Bi2MgCa (#129) / r2SCAN+rVV10 / nearest neighbours (Mg–Bi): 2.97 Å / nearest neighbours (Bi–Bi): 3.21 Å / nearest neighbours (Ca–Bi): 3.39 Å
Pt2Rh8Cr (#12) / DFT-r2SCAN / nearest neighbours (Rh–Rh): 2.62 Å / nearest neighbours (Cr–Rh): 2.66 Å / nearest neighbours (Rh–Pt): 2.70 Å
FeZnBi2O6 (#146) / r2SCAN+U / nearest neighbours (Fe–O): 1.96 Å / nearest neighbours (Zn–O): 2.04 Å / nearest neighbours (Bi–O): 2.24 Å
Ba4PoO6 (#167) / DFT-r2SCAN / nearest neighbours (Po–O): 2.29 Å / nearest neighbours (Ba–O): 2.67 Å
Li2CsI2Cl (#63) / r2SCAN+rVV10 / nearest neighbours (Li–Cl): 2.39 Å / nearest neighbours (Li–I): 2.70 Å / nearest neighbours (Cs–I): 3.88 Å
KTl2Co2F7 (C2) / r2SCAN+U / nearest neighbours (Co–F): 2.02 Å / nearest neighbours (Tl–F): 2.72 Å / nearest neighbours (K–F): 2.84 Å
RuMn3Hf2 (#194) / DFT-r2SCAN / nearest neighbours (Mn–Mn): 2.47 Å / nearest neighbours (Mn–Ru): 2.59 Å / nearest neighbours (Hf–Mn): 2.96 Å
Fe2YGeSi (#107) / DFT-r2SCAN / nearest neighbours (Fe–Si): 2.39 Å / nearest neighbours (Ge–Si): 2.44 Å / nearest neighbours (Y–Si): 3.00 Å
Cu9SrGe4 (#140) / DFT-r2SCAN / nearest neighbours (Cu–Cu): 2.47 Å / nearest neighbours (Cu–Ge): 2.47 Å / nearest neighbours (Sr–Ge): 3.39 Å
Co8LaCa3P8 (#123) / DFT-r2SCAN / nearest neighbours (Co–P): 2.21 Å / nearest neighbours (Ca–P): 3.00 Å / nearest neighbours (La–P): 3.16 Å
Zr2Sc4C3S3 (#15) / DFT-r2SCAN / nearest neighbours (Zr–C): 2.29 Å / nearest neighbours (Sc–C): 2.35 Å / nearest neighbours (Sc–S): 2.64 Å
C18H20CuN2O4 (P-1) / r2SCAN+rVV10 / nearest neighbours (H–O): 0.99 Å / nearest neighbours (H–C): 1.08 Å / nearest neighbours (N–C): 1.30 Å / nearest neighbours (C–O): 1.31 Å / nearest neighbours (C–C): 1.38 Å / nearest neighbours (Cu–O): 1.89 Å
HfHo3Rb3S8 (#166) / r2SCAN+rVV10 / nearest neighbours (Hf–S): 2.58 Å / nearest neighbours (Ho–S): 2.71 Å / nearest neighbours (Rb–S): 3.29 Å
Fe2LaSrO6 (#155) / r2SCAN+U / nearest neighbours (Fe–O): 1.96 Å / nearest neighbours (La–O): 2.48 Å / nearest neighbours (Sr–O): 2.55 Å
Ag4Mg7Ca3 (#12) / DFT-r2SCAN / nearest neighbours (Mg–Ag): 2.78 Å / nearest neighbours (Ca–Ag): 3.19 Å
Pd3Cu13 (Amm2) / DFT-r2SCAN / nearest neighbours (Cu–Cu): 2.50 Å / nearest neighbours (Pd–Cu): 2.54 Å
MoCs2Cl4F2 (#12) / r2SCAN+U+rVV10 / nearest neighbours (Mo–F): 1.93 Å / nearest neighbours (Mo–Cl): 2.39 Å / nearest neighbours (Cs–F): 3.14 Å
Nb2EuO6 (#62) / DFT-r2SCAN / nearest neighbours (Nb–O): 1.90 Å / nearest neighbours (Eu–O): 2.49 Å
Os2AcSi2 (#139) / DFT-r2SCAN / nearest neighbours (Os–Si): 2.39 Å / nearest neighbours (Ac–Os): 3.37 Å
AlTaGe (#22) / DFT-r2SCAN / nearest neighbours (Al–Ge): 2.66 Å / nearest neighbours (Ta–Al): 2.67 Å / nearest neighbours (Ta–Ge): 2.67 Å
Rb2Sb4O11 (#12) / DFT-r2SCAN / nearest neighbours (Sb–O): 1.92 Å / nearest neighbours (Rb–O): 2.95 Å
Ga2Au5Ag (#71) / DFT-r2SCAN / nearest neighbours (Au–Ga): 2.53 Å / nearest neighbours (Ag–Au): 2.98 Å
ZnPt12Ni3 (#123) / DFT-r2SCAN / nearest neighbours (Ni–Pt): 2.72 Å / nearest neighbours (Pt–Pt): 2.72 Å / nearest neighbours (Pt–Zn): 2.73 Å
thallium metavanadate (TlVO3) (#57) / DFT-r2SCAN / nearest neighbours (V–O): 1.63 Å / nearest neighbours (Tl–O): 2.83 Å
InGa (P21/m) / DFT-r2SCAN / nearest neighbours (Ga–Ga): 2.74 Å / nearest neighbours (In–Ga): 2.92 Å
Rb3K2SrBr6 (C2/m) / r2SCAN+rVV10 / nearest neighbours (Sr–Br): 3.10 Å / nearest neighbours (K–Br): 3.33 Å / nearest neighbours (Rb–Br): 3.48 Å
Cr2AgCs3O8 (#164) / DFT-r2SCAN / nearest neighbours (Cr–O): 1.62 Å / nearest neighbours (Ag–O): 2.51 Å / nearest neighbours (Cs–O): 2.99 Å
CoTa4Si (#97) / DFT-r2SCAN / nearest neighbours (Co–Si): 2.49 Å / nearest neighbours (Ta–Co): 2.62 Å
C8H12CaN2O8 (P21/c) / r2SCAN+rVV10 / nearest neighbours (O–H): 0.98 Å / nearest neighbours (C–H): 1.09 Å / nearest neighbours (C–O): 1.24 Å / nearest neighbours (C–N): 1.33 Å / nearest neighbours (Ca–O): 2.32 Å
Y2Sc4In3C3 (C2/c) / DFT-r2SCAN / nearest neighbours (Sc–C): 2.29 Å / nearest neighbours (Y–C): 2.50 Å / nearest neighbours (In–In): 3.05 Å
Ca2Rh3ZnGa4 (P-4m2) / DFT-r2SCAN / nearest neighbours (Rh–Ga): 2.48 Å / nearest neighbours (Zn–Ga): 2.52 Å / nearest neighbours (Ca–Rh): 3.14 Å
PtIr4Ca2B4 (#69) / DFT-r2SCAN / nearest neighbours (Ir–B): 2.11 Å / nearest neighbours (Pt–B): 2.18 Å / nearest neighbours (Ca–B): 3.03 Å